Simulation summary

Ni1 Pt1 Si2 Y1 (space group P4/nmm, tetragonal) by r2SCAN meta-GGA → net magnetization 0.00 μ_B/atom
F4 K1 Mo1 (space group P4/mmm, tetragonal) by r²SCAN+U → net magnetization 0.00 μ_B/atom
CuReO4 (space group I-42m) by r2SCAN meta-GGA → net magnetization 0.00 μ_B/atom
Ce1 Pt1 Si2 (space group Cmcm, orthorhombic) by r2SCAN meta-GGA → net magnetization 0.00 μ_B/atom
Au1 Gd1 Ge1 (space group P6_3mc, hexagonal) by r2SCAN meta-GGA (remark: the magnetic order is undecided) → net magnetization 0.00 μ_B/atom
Ca3 N10 Sr2 (space group I4/mmm, tetragonal) by r2SCAN meta-GGA → net magnetization 0.00 μ_B/atom
As2 Cs4 Hg1 (space group R-3m, rhombohedral) by GGA-PBE → net magnetization 0.00 μ_B/atom
Li2 O2 Pd1 (space group P-4m2, tetragonal) by r2SCAN meta-GGA → net magnetization 0.00 μ_B/atom
MgCl2·H2O (space group Pmn2_1, orthorhombic) by rev-vdW-DF2 → net magnetization 0.00 μ_B/atom
O6 Pb2 Ru1 Sc1 (space group C2/m, monoclinic) by r2SCAN meta-GGA → net magnetization 0.00 μ_B/atom
Cr1 O6 Y3 (space group R-3, rhombohedral) by r²SCAN+U (remark: the magnetic order is undecided) → net magnetization 0.30 μ_B/atom
Nd2FeAlO6 (space group P21/c) by r²SCAN+U (remark: 4f moments left out) → net magnetization 0.00 μ_B/atom
F1 O1 V1 (space group P-6m2, hexagonal) by GGA-PBE → net magnetization 0.00 μ_B/atom
Hg2 P2 S1 Se5 (space group Cc, monoclinic) by r²SCAN+rVV10 → net magnetization 0.00 μ_B/atom
Br12 Hg5 Te2 (space group P1, triclinic) by r²SCAN+rVV10 → net magnetization 0.00 μ_B/atom
EuNi12B6 (space group R-3m) by GGA-PBE → net magnetization 0.00 μ_B/atom
PbCu2S2 (space group I4/mmm) by HSEsol → net magnetization 0.00 μ_B/atom
Cs4FeN2I2 (space group Immm) by r²SCAN+rVV10 → net magnetization 0.00 μ_B/atom
Ba2 Cs1 Nb3 O10 (space group P4/mmm, tetragonal) by HSE06 hybrid DFT → net magnetization 0.00 μ_B/atom
Cu1 F3 Fr1 (space group C2/c, monoclinic) by r2SCAN meta-GGA (remark: the magnetic order is undecided) → net magnetization 0.20 μ_B/atom
Sr3Ag13In2 (space group Cmmm) by r2SCAN meta-GGA → net magnetization 0.00 μ_B/atom
Fe11 Si5 (space group Pm-3m, cubic) by r2SCAN meta-GGA (remark: the magnetic order is undecided) → net magnetization 0.99 μ_B/atom
Cr1 Pd1 Pt1 (space group P4/mmm, tetragonal) by GGA-PBE → net magnetization 0.00 μ_B/atom
B1 Mo1 Os1 (space group Pnma, orthorhombic) by GGA-PBE → net magnetization 0.00 μ_B/atom